DFT results

HSE06 on r²SCAN geometries predicts that an O atom (bonded to 2 Ga and 1 Zn; 3.08 Å from the defect) at interstitial H (charge -1; as a hydroxyl; nearest metals Zn at 2.3 Å, Ga at 2.4 Å, Zn at 2.9 Å, Ga at 2.9 Å and Ga at 3.1 Å) in amorphous Ga-Zn-O with Ga:Zn = 2:1 (remark: such values missed their lab check; a learned potential made the glass; metals trap two of the electrons; includes a lasting rearrangement of the glass) has a ¹⁷O quadrupolar coupling constant C_Q of 5.58 MHz.